bare (010) face of beta-Ga2O3, surface Ga atom (bonded to 3 O, and to N of the adsorbate; level with the adsorbate-free surface's top heavy atom) beside intact adsorbed SiMe3(NMe2), adsorbed at an areal density of 0.73/nm² by HSE06 ΔSCF on r2SCAN+rVV10 geometries (remark: its lab check passed, but had no case like this; the surface is metastable, as it has a lower form; its calibration, in a metal, may not carry over) → Ga 2p3/2 core-level binding energy (CLBE, from the surface's pre-adsorption vacuum level, aligned to one measured peak) 1123.03 eV